Calculated properties

| Crystal | System | Functional | Remark | Result |
|---|---|---|---|---|
| fluorine-terminated anatase TiO$_2$(101) with 5.2 terminal and 5.2 bridging F atoms per square nanometre | O atom (bonded to C, and to Ti of the surface) of intact adsorbed acetic acid, coverage 0.86 per nm² | PBEsol ΔSCF on r²SCAN+rVV10 geometries | not checked against measurements | core-level O 1s binding-energy shift (relative to O bonded to C in gaseous AcOH) 0.73 eV |
| HfO$_2$/SiO$_2$ on a (001)-oriented silicon substrate | O atom (bonded to 2 Si at 1.66 to 1.67 Å with an angle of 166°; 5.5 Å from the defect's centre; 2.8 Å into the amorphous SiO2 from the Si/SiO2 interface at the channel's lower face) at an O vacancy (charge 0; 2.6 Å into the amorphous SiO2 from the SiO2/HfO2 interface nearest the channel's lower face) in a stack | r²SCAN ΔSCF on HSE06 geometries | atoms' shifts narrowly missed their lab check; one small model of the interface | core-level O 1s binding-energy shift (relative to the mean line inside the amorphous SiO2 on the channel's upper face without the defect) 0.45 eV |
| amorphous In-Ga-Zn-O (In:Ga:Zn = 3:2:1) | O atom (neighbours Ga at 1.91 Å (which has 4 O), In at 2.05 Å (5 O), In at 2.14 Å (5 O); 2.52 Å from the defect) at an O vacancy holding one H (charge -1; as H on metal; the missing O was bonded to 2 In, 1 Ga and 1 Zn; nearest metals Ga at 1.9 Å, Zn at 2.1 Å, In at 2.2 Å, In at 2.4 Å and In at 3.6 Å) | r²SCAN ΔSCF | not checked against measurements; a learned potential made the glass; it may ionize in a larger cell; metals trap two of the electrons, and in HSE06 such forms are almost never as stable as charge +1; without the cell's charged background, about 0.2 eV higher per unit of positive charge | core-level O 1s binding-energy shift (relative to its element's mean in the defect-free film) -0.78 eV |
| hydroxylated α-Al$_2$O$_3$(0001) (15.3 bridging OH/nm²) | O atom (in CH3AlClO3; bonded to 2 O) of the adsorbed product of the step O-AlMeCl* + O3 → O-AlCl(CH2-OOOH)* (earlier: AlMe2Cl monomer binds at O-H and loses Me as CH4), coverage 0.73 per nm² | PBEsol ΔSCF on r²SCAN+rVV10 geometries | not checked against measurements; the product may have lower forms; less sure, as electrons probably drifted into a level that the hole pulls down | core-level O 1s binding-energy shift (relative to O bonded to 2 O in gaseous O3) -8.30 eV |
| OH-terminated α-cristobalite SiO$_2$(101) bearing 4.9 single Si–OH groups per square nanometer | O atom (in F4HO2W; bonded to H and O; donating an H bond to O) of the adsorbed product of the step O-WF5* + H2O2 → O-WF4(OOH)* + HF (earlier: WF6 binds at O-H and loses F as HF), coverage 0.61 per nm² | r²SCAN ΔSCF on r²SCAN+rVV10 geometries | not checked against measurements; the product may have lower forms; less sure, as electrons probably drifted into a level that the hole pulls down | core-level O 1s binding-energy shift (relative to O bonded to H and O in gaseous H2O2) -1.21 eV; final-state (screening) part of the O 1s shift (relative to O bonded to H and O in gaseous H2O2) -2.11 eV |
| indium zinc oxide (amorphous, 1 In per 2 Zn) | O atom (of a hydroxyl; neighbours In at 2.17 Å (which has 6 O), In at 2.18 Å (6 O), Zn at 2.19 Å (4 O); H at 0.970 Å; 0.97 Å from the defect) at an O vacancy holding two H (charge +2; as one H on metal and a hydroxyl; the missing O was bonded to 1 In and 3 Zn; nearest metals Zn at 1.7 Å, In at 1.9 Å, Zn at 2.2 Å, Zn at 2.7 Å and In at 3.3 Å) | r²SCAN ΔSCF | a learned potential made the glass; without the cell's charged background, about 0.2 eV higher per unit of positive charge | core-level O 1s binding-energy shift (relative to its element's mean in the defect-free film) 1.95 eV |
| monoclinic HfO2(010) between Mo(110) electrodes | O atom (bonded to 3 Hf at 2.06 to 2.08 Å; 2.5 Å from the defect's centre; 3.5 Å into the monoclinic HfO2(010) from the electrode's outer plane) at an O vacancy (4.0 Å into the monoclinic HfO2(010) from the electrode's outer plane) in a stack | PBEsol ΔSCF on r²SCAN geometries | atoms' shifts narrowly missed their lab check; one small model of the interface; the shift's zero is unsure by a few tenths of an eV | core-level O 1s binding-energy shift (relative to the mean line 3 to 5.5 Å from the metal in the monoclinic HfO2(010) without the defect) -0.18 eV; initial-state part of the O 1s shift (relative to the mean line 3 to 5.5 Å from the metal in the monoclinic HfO2(010) without the defect) 0.06 eV; final-state (screening) part of the O 1s shift (relative to the mean line 3 to 5.5 Å from the metal in the monoclinic HfO2(010) without the defect) -0.24 eV |
| monoclinic-phase (001) HfO$_2$ on top of a-SiO$_2$ | O atom (bonded to 2 Hf at 1.92 to 2.39 Å and 1 Y at 2.23 Å; bonded to the added Y; 0.8 Å into the monoclinic HfO2 from the interface) at Y on Hf's site (charge -1; 0.9 Å into the monoclinic HfO2 from the interface) in a stack | HSE06 ΔSCF | atoms' shifts narrowly missed their lab check; one small model of the interface | core-level O 1s binding-energy shift (relative to the mean line inside the monoclinic HfO2 without the defect) -0.96 eV |
| non-crystalline HfO$_2$ layer over a non-crystalline InGaZn$_4$O$_7$ underlayer | O atom (bonded to 1 Ga at 1.85 Å, 2 Zn at 1.91 to 2.08 Å and 1 In at 2.40 Å; 2.4 Å from the defect's centre; 3.5 Å into the amorphous InGaZn4O7 from the interface) at an O vacancy (charge +2; 2.7 Å into the amorphous InGaZn4O7 from the interface) in a stack | HSE06 ΔSCF | atoms' shifts narrowly missed their lab check; one small model of the interface; includes a wider rearrangement of the stack | core-level O 1s binding-energy shift (relative to the mean line inside the amorphous InGaZn4O7 without the defect) 0.74 eV |
| amorphous In-Zn oxide (In:Zn = 2:1) | O atom (neighbours Zn at 2.02 Å (which has 4 O), In at 2.10 Å (5 O), In at 2.14 Å (4 O), In at 2.19 Å (6 O)), defect-free, quenched sample 6 | HSE06 ΔSCF on r²SCAN geometries | not checked against measurements; a learned potential made the glass | core-level O 1s binding-energy shift (relative to its element's mean in the defect-free film) 0.49 eV |
| GeO$_2$/Ge(001) | O atom (bonded to 2 Ge at 1.69 to 1.88 Å with an angle of 122°; 1.9 Å from the defect's centre; 5.3 Å into the amorphous GeO2 from the interface) at a Ge dangling bond (backed by three O) (charge -1; 3.4 Å into the amorphous GeO2 from the interface) in a stack | PBEsol ΔSCF on HSE06 geometries | atoms' shifts narrowly missed their lab check; one small model of the interface | core-level O 1s binding-energy shift (relative to the mean line inside the amorphous GeO2 without the defect) -1.93 eV; initial-state part of the O 1s shift (relative to the mean line inside the amorphous GeO2 without the defect) -1.60 eV; final-state (screening) part of the O 1s shift (relative to the mean line inside the amorphous GeO2 without the defect) -0.33 eV |
| Al$_2$O$_3$-covered, cation-terminated In$_{0.5}$Ga$_{0.5}$As(001) | O atom (bonded to 3 Al at 1.70 to 1.93 Å; 5.0 Å from the defect's centre; 5.2 Å into the amorphous Al2O3 from the interface) at an O vacancy (charge 0; 0.8 Å into the amorphous Al2O3 from the interface) in a stack | PBEsol ΔSCF on HSE06 geometries | atoms' shifts narrowly missed their lab check; one small model of the interface; the alloy is an ordered stand-in; atoms move off their sites | core-level O 1s binding-energy shift (relative to the mean line inside the amorphous Al2O3 without the defect) -0.24 eV; initial-state part of the O 1s shift (relative to the mean line inside the amorphous Al2O3 without the defect) -0.14 eV; final-state (screening) part of the O 1s shift (relative to the mean line inside the amorphous Al2O3 without the defect) -0.10 eV |
| amorphous In-Zn oxide (In:Zn = 1:3) | O atom (neighbours Zn at 1.97 Å (which has 4 O), Zn at 2.01 Å (4 O), In at 2.10 Å (5 O), In at 2.34 Å (6 O)), defect-free, quenched sample 5 | LAK ΔSCF on r²SCAN geometries | not checked against measurements; a learned potential made the glass | core-level O 1s binding-energy shift (relative to its element's mean in the defect-free film) -0.10 eV |
| amorphous In-Ga-Zn-O (In:Ga:Zn = 2:3:1) | O atom (neighbours Ga at 1.80 Å (which has 4 O), Ga at 1.92 Å (4 O), In at 2.21 Å (6 O); 3.4 Å from the defect) at an O vacancy holding one H (charge +1; as H on metal; the missing O was bonded to 1 In and 2 Ga; nearest metals Ga at 1.6 Å, In at 2.5 Å, Ga at 2.8 Å, Ga at 2.8 Å and In at 3.2 Å) | HSE06 ΔSCF on r²SCAN geometries | not checked against measurements; a learned potential made the glass; includes a lasting rearrangement of the glass; without the cell's charged background, about 0.2 eV higher per unit of positive charge | core-level O 1s binding-energy shift (relative to its element's mean in the defect-free film) 0.02 eV |
| (010) β-Ga$_2$O$_3$ hydroxylated to 5.8 bridging and 5.8 terminal OH/nm² | O atom (in C2H6GaO; bonded to H and Ga, and to Ga of the surface; accepting an H bond from O) of the adsorbed product of the step O-GaEt2* + H2O → O-GaEt(OH)* + C2H6 (earlier: GaEt3 binds at O-H and loses Et as C2H6), coverage 0.73 per nm² | HSE06 ΔSCF on r²SCAN+rVV10 geometries | not checked against measurements; the product may have lower forms | core-level O 1s binding-energy shift (relative to O bonded to 2 H in gaseous H2O) -2.66 eV |
| hydroxylated hexagonal La$_2$O$_3$(0001) surface at a coverage of 10.0 OH nm⁻² | surface O atom (bonded to 3 La, and to Zr of the adsorbate; 0.4 Å below the adsorbate-free surface's top heavy atom) beside the adsorbed product of the step O-Zr(C5H5)(NMe2)2* + H2O → O-Zr(C5H5)(NMe2)(OH)* + HNMe2 (earlier: ZrCp(NMe2)3 binds at O-H and loses NMe2 as HNMe2), coverage 0.83 per nm² | HSE06 ΔSCF on r²SCAN+rVV10 geometries | its lab check passed, but had no case like this; one of several forms of this termination; the surface is metastable, as it has a lower form; the substrate's O line converged slowly; the product may have lower forms; a little less sure, as it converged slowly | core-level O 1s binding-energy shift (relative to the substrate's own line) 0.21 eV |
| amorphous HfO2 on monolayer WS2 | O atom (bonded to 3 Hf at 2.02 to 2.20 Å; 2.2 Å from the defect's centre; 4.1 Å into the amorphous HfO2 from the interface) at an O vacancy (charge +2; 3.2 Å into the amorphous HfO2 from the interface) in a stack | r²SCAN ΔSCF on HSE06+D3(BJ) geometries | atoms' shifts narrowly missed their lab check; one small model of the interface | core-level O 1s binding-energy shift (relative to the same atom without the defect) 0.87 eV |
| amorphous In-Ga-Zn oxide (In:Ga:Zn = 1:3:2) | O atom (neighbours Ga at 1.78 Å (which has 3 O), Zn at 2.01 Å (5 O), In at 2.12 Å (5 O); 2.69 Å from the defect) at an O vacancy holding one H (charge +1; as H on metal; the missing O was bonded to 2 Ga and 1 Zn; nearest metals Ga at 1.8 Å, Ga at 1.9 Å, Zn at 2.2 Å, Ga at 2.9 Å and Zn at 3.4 Å) | HSE06 ΔSCF on r²SCAN geometries | not checked against measurements; a learned potential made the glass; without the cell's charged background, about 0.2 eV higher per unit of positive charge | core-level O 1s binding-energy shift (relative to its element's mean in the defect-free film) 0.01 eV |
| indium zinc oxide (amorphous, 1 In per 5 Zn) | O atom (neighbours Zn at 1.90 Å (which has 4 O), Zn at 1.93 Å (4 O), Zn at 2.02 Å (4 O), Zn at 2.15 Å (5 O); 2.83 Å from the defect) at interstitial H (charge -1; as H on metal; nearest metals Zn at 1.6 Å, Zn at 1.8 Å, Zn at 2.2 Å, Zn at 3.3 Å and Zn at 3.3 Å) | r²SCAN ΔSCF | not checked against measurements; a learned potential made the glass; usually not the lowest form at this charge; includes a lasting rearrangement of the glass; without the cell's charged background, about 0.2 eV higher per unit of positive charge | core-level O 1s binding-energy shift (relative to its element's mean in the defect-free film) -0.46 eV |
| indium zinc oxide (amorphous, 5 In per 1 Zn) | O atom (of a hydroxyl; neighbours In at 2.11 Å (which has 6 O), In at 2.25 Å (5 O), In at 2.26 Å (6 O); H at 0.982 Å; 0.98 Å from the defect) at interstitial H (charge -1; as a hydroxyl; nearest metals Zn at 2.2 Å, In at 2.3 Å, In at 2.6 Å, In at 2.8 Å and In at 3.4 Å) | LAK ΔSCF on r²SCAN geometries | a learned potential made the glass; it may ionize in a larger cell; metals trap two of the electrons, and in HSE06 such forms are almost never as stable as charge +1; without the cell's charged background, about 0.2 eV higher per unit of positive charge | core-level O 1s binding-energy shift (relative to its element's mean in the defect-free film) 1.53 eV |
| indium gallium oxide (amorphous, 1 In per 2 Ga) | O atom (neighbours Ga at 1.79 Å (which has 4 O), Ga at 1.91 Å (5 O), In at 2.11 Å (5 O), In at 2.51 Å (6 O); 2.61 Å from the defect) at interstitial H (charge -1; as H on metal; nearest metals Ga at 1.6 Å, In at 2.5 Å, Ga at 2.7 Å, Ga at 2.8 Å and In at 3.5 Å) | HSE06 ΔSCF on r²SCAN geometries | not checked against measurements; a learned potential made the glass; usually not the lowest form at this charge; includes a lasting rearrangement of the glass; without the cell's charged background, about 0.2 eV higher per unit of positive charge | core-level O 1s binding-energy shift (relative to its element's mean in the defect-free film) 0.27 eV |
| nitrided SiO2 on the polar faces of 4H-SiC | O atom (bonded to 2 Si at 1.60 to 1.71 Å with an angle of 128°; 2.2 Å from the defect's centre; 4.1 Å into the amorphous SiO2 from the interface at the Si face (0001) of 4H-SiC) at interstitial H (charge -1; 2.1 Å into the amorphous SiO2 from the interface at the Si face (0001) of 4H-SiC) in a stack | r²SCAN ΔSCF on HSE06 geometries | atoms' shifts narrowly missed their lab check; one small model of the interface | core-level O 1s binding-energy shift (relative to the same atom without the defect) -1.96 eV |
| bare Pd(111) | O atom (bonded to Mo) of intact adsorbed MoO2Cl2, coverage 0.95 per nm² | r²SCAN ΔSCF on r²SCAN+rVV10 geometries | not checked against measurements; at best metastable, as a reacted form is lower | core-level O 1s binding-energy shift (relative to O bonded to Mo in gaseous MoO2Cl2, after adding the adsorbate-free surface's work function) -3.79 eV; initial-state part of the O 1s shift (relative to O bonded to Mo in gaseous MoO2Cl2, after adding the adsorbate-free surface's work function) -0.76 eV; final-state (screening) part of the O 1s shift (relative to O bonded to Mo in gaseous MoO2Cl2, after adding the adsorbate-free surface's work function) -3.03 eV |
| gallium zinc oxide (amorphous, 1 Ga per 1 Zn) | O atom (neighbours Ga at 1.80 Å (which has 4 O), Zn at 1.98 Å (4 O), Ga at 2.02 Å (5 O)), defect-free, quenched sample 6 | HSE06 ΔSCF on r²SCAN geometries | not checked against measurements; a learned potential made the glass | core-level O 1s binding-energy shift (relative to its element's mean in the defect-free film) -0.59 eV |